Simulation summary

compound & space group & system & method & remark & E$_{vac}$ − E$_{CBM}$ [eV] & observed \\
\hline
GeI$_{2}$ & - & two-dimensional structure & HSEsol & - & 3.82 & - \\
orthorhombic ordered GeS$_{0.5}$Se$_{0.5}$ & Pmc2$_{1}$, #26 & two-dimensional structure, 3L & optB88-vdW & doubtful & 3.65 & - \\
wurtzite MgO (11$\bar{2}$0) surface & - & 8.3 Å slab & DFT (PBE) & - & 2.57 & MgO (Fm-3m): electron affinity = 1 eV \\
corundum-type In$_{2}$O$_{3}$ (0001) surface & - & 4.9 Å slab & r2SCAN+rVV10 & - & 4.23 & In2O3 (Ia-3): electron affinity = 4.5 eV \\